DFT results

Compound	Case	Functional	Remark	Result
bulk ferroelectric ZrO2 (Pca2_1)	at zero stress	LDA on r²SCAN+rVV10 geometries	not checked against measurements	calculated band gap E_g 3.8 eV
GaN in the NaCl (B1) structure containing 8.33% lithium and 8.33% niobium on the metal sites	relaxed lattice parameters and positions (zero stress), one Ga40Li4Nb4N48 SQS, no configurational averaging	GGA-PBEsol	the same calculation in HSE06 missed its lab check	calculated band gap E_g (counting any defect levels) 1.5 eV
wurtzite GaN with Ca on 16.7% of the cation sites and Si on 16.7% of the cation sites	stress-free, one quasi-random Ga32Ca8Si8N48 cell	DFT-LDA	the same calculation in HSE06 missed its lab check	calculated band gap E_g (counting any defect levels) 1.6 eV
ZnO (wurtzite), La content 4.17% of cation sites, compensating cation vacancies 2.08% of cation sites	relaxed lattice parameters and positions (zero stress), one Zn45La2O48 SQS, no configurational averaging	HSE06 hybrid DFT	this method missed its lab check	calculated band gap E_g (counting any defect levels) 2.7 eV
polar orthorhombic (Pca21) ZrO2 with Ga on 6.25% of the cation sites and Nb on 6.25% of the cation sites	stress-free, one quasi-random Zr28Ga2Nb2O64 cell, uniform polarization reversal with the polar and spacer layers swapping roles	HSE06 on r²SCAN+rVV10 geometries	the band's highest image may be no saddle; another path to the same state is lower	calculated band gap E_g (at the transition state) 5.1 eV
monoclinic (P21/c) Hf0.5Zr0.5O2 with Y on 6.25% of the cation sites and F on 3.12% of the anion sites	stress-free, one quasi-random Hf15Zr15Y2O62F2 cell	DFT-LDA	not checked against measurements	calculated band gap E_g (counting any defect levels) 3.8 eV
polar orthorhombic (Pca21) Hf0.5Zr0.5O2 with Ga on 12.5% of the cation sites and Nb on 12.5% of the cation sites	stress-free, one quasi-random Hf12Zr12Ga4Nb4O64 cell	DFT-LDA	not checked against measurements	calculated band gap E_g (counting any defect levels) 3.0 eV
rutile-phase TiO2 containing 2 Al in place of Ti and 1 vacant O site per 16 formula units	lowest-energy arrangement considered, +1% biaxial epitaxial strain, (100) film, SG P1	GGA-PBEsol	not checked against measurements; the rutile cell can't hold a distortion that may lower it	calculated band gap E_g 2.0 eV
wurtzite AlN with Y on 16.7% of the cation sites, with the dopants filling whole columns along c	stress-free, Al40Y8N48 cell	HSE06 hybrid DFT	this method missed its lab check	calculated band gap E_g (counting any defect levels) 4.5 eV
zinc blende Al0.75Sc0.25N with Si on 12.5% of the cation sites and compensating vacancies on 4.17% of the cation sites	stress-free, one quasi-random Al28Sc12Si6N48 cell	r2SCAN meta-GGA	the same calculation in HSE06 missed its lab check	calculated band gap E_g (counting any defect levels) 2.2 eV
wurtzite Al0.75Sc0.25N with Gd on 12.5% of the cation sites	stress-free, one quasi-random Al30Sc12Gd6N48 cell	HSE06 on r²SCAN+rVV10 geometries	this method missed its lab check; 4f levels left out	calculated band gap E_g (counting any defect levels) 4.2 eV
rutile-phase TiO2 containing 1 Mg in place of Ti and 1 vacant O site per 12 formula units	lowest in energy of the configurations tested, no applied stress, space group Pm	HSE06 on r²SCAN+rVV10 geometries	not checked against measurements	calculated band gap E_g 3.6 eV
tetragonal (P42/nmc) ZrO2 with La on 12.5% of the cation sites and compensating vacancies on 3.12% of the O sites, with the dopants clustered on neighbouring sites	unstrained Zr28La4O62 supercell	HSE06 on r²SCAN+rVV10 geometries	not checked against measurements; the tetragonal cell is distorted, and is tetragonal only on average	calculated band gap E_g (counting any defect levels) 5.3 eV
R-type MoSe2 homobilayer with AbA BcB stacking	+2% in-plane biaxial strain, sites labeled bottom to top, uppercase for anions and lowercase for cations	DFT-LDA	not checked against measurements	calculated band gap E_g 0.9 eV
planar-constrained hexagonal h-GaN with 41.7% of the cations replaced by Sc	Ga28Sc20N48 SQS supercell, one configuration, coherent with wurtzite (0001) at +2% biaxial strain	HSE06 on r²SCAN+rVV10 geometries	this method missed its lab check	calculated band gap E_g (counting any defect levels) 2.9 eV
wurtzite AlN with Zn on 8.33% of the cation sites and O on 8.33% of the anion sites	stress-free, one quasi-random Al44Zn4N44O4 cell	HSE06 on r²SCAN+rVV10 geometries	this method missed its lab check	calculated band gap E_g (counting any defect levels) 4.9 eV
ZrO2:Ti (Pca2₁, Ti on 6.25% of cation sites)	(111) film, -3% biaxial strain, Zr30Ti2O64 SQS cell, homogeneous polarization switching via Pbcm with O crossing the cation planes	HSE06 on r²SCAN+rVV10 geometries	-	calculated band gap E_g (at the transition state) 4.9 eV
rutile TiO2	(101) film clamped to the lattice of IrO2, space group P21/c	HSE06 on r²SCAN+rVV10 geometries	not checked against measurements	calculated band gap E_g 3.4 eV
tetragonal (P42/nmc) ZrO2 with La on 3.12% of the cation sites and Cl on 1.56% of the anion sites	stress-free, one quasi-random Zr31LaO63Cl cell	r2SCAN meta-GGA	not checked against measurements; the tetragonal cell is distorted, and is tetragonal only on average	calculated band gap E_g (counting any defect levels) 4.5 eV
rutile TiO2 with 1 Hf for Ti in 8 formula units	(001) film at 0% biaxial strain, space group C2/m	HSE06 on r²SCAN+rVV10 geometries	not checked against measurements	calculated band gap E_g 3.5 eV
polar orthorhombic (Pca21) HfO2 with Ba on 3.12% of the cation sites and compensating vacancies on 1.56% of the O sites	(001) film, -3% biaxial strain, Hf31BaO63 SQS cell, homogeneous polarization switching via Pbcm with O crossing the cation planes	HSE06 on r²SCAN+rVV10 geometries	-	calculated band gap E_g (at the transition state) 5.2 eV
RP-structured Ca3Zr2O7	(001) film at -2% biaxial strain, space group Cmc21	r²SCAN+rVV10	not checked against measurements	calculated band gap E_g 4.7 eV
polar orthorhombic (Pca21) Hf0.5Zr0.5O2	(011) film at -3% biaxial strain, one quasi-random Hf16Zr16O64 cell	HSE06 on r²SCAN+rVV10 geometries	not checked against measurements	calculated band gap E_g 5.7 eV
Dy-substituted Pbca ZrO2 (antipolar orthorhombic), Dy/(all cations) = 6.25%, compensating O vacancy site fraction = 1.56%	relaxed lattice parameters and positions (zero stress), one Zr30Dy2O63 SQS, no configurational averaging	GGA-PBEsol	not checked against measurements; 4f levels left out	calculated band gap E_g (counting any defect levels) 3.4 eV
5-layer stack of MoS2 in AbA BcB CbC BcB CbC stacking	site letters run upward through the stack, cations lowercase and anions uppercase	rev-vdW-DF2	not checked against measurements	calculated band gap E_g 0.9 eV
polar orthorhombic (Pca21) HfO2 with Sc on 12.5% of the cation sites and compensating vacancies on 3.12% of the O sites	(111)-oriented film at -2% biaxial strain, single Hf28Sc4O62 special quasirandom structure	HSE06 on r²SCAN+rVV10 geometries	not checked against measurements	calculated band gap E_g (counting any defect levels) 5.5 eV
180° domain boundary on (10-10) in wurtzite AlN	zigzag inversion domain boundary of IDB* type, (0001) biaxial strain of +1%	HSE06 on r²SCAN+rVV10 geometries	not checked against measurements; small changes of the gap are unreliable	calculated band gap E_g (of a single domain, on the supercell's k-mesh) 5.4 eV; calculated band gap E_g (with the walls, on the supercell's k-mesh) 5.3 eV; ΔE_VBM relative to a single domain 0.08 eV; conduction band offset relative to a single domain -0.03 eV
vertical heterostructure of bottom WS2 (AbA), middle MoS2 (BcB) and top WS2 (CaC) monolayers	site order bottom to top, uppercase = anion, coherently strained layers	HSE06 on r²SCAN+rVV10 geometries	not checked against measurements	calculated band gap E_g 1.5 eV
wurtzite AlN with Ga on 33.3% of the cation sites	stress-free, one quasi-random Al32Ga16N48 cell	HSE06 hybrid DFT	this method missed its lab check	calculated band gap E_g (counting any defect levels) 4.7 eV
5-layer stack of WS2 in AbA BcB AbA BcB CbC stacking	site letters run upward through the stack, cations lowercase and anions uppercase	HSE06 on r²SCAN+rVV10 geometries	not checked against measurements	calculated band gap E_g 1.7 eV
oxygen-deficient ferroelectric o-phase ZrO2 (Pca2_1), uncompensated, O-site vacancy fraction 4.69%	unstrained Zr32O61 supercell	DFT-LDA	not checked against measurements	calculated band gap E_g (counting any defect levels) 1.2 eV
wurtzite GaN with Ca on 12.5% of the cation sites and Hf on 12.5% of the cation sites	stress-free, one quasi-random Ga36Ca6Hf6N48 cell	GGA-PBEsol	the same calculation in HSE06 missed its lab check	calculated band gap E_g (counting any defect levels) 1.2 eV